First-principles data

With DFT-PBE, we obtain for the barium tin lead sulfide Ba₄SnPb₃S₈ (P1) a ΔH_mix relative to BaSnS₂ (P21/c) and BaPbS₂ (P21/c) of 2.404 meV/atom.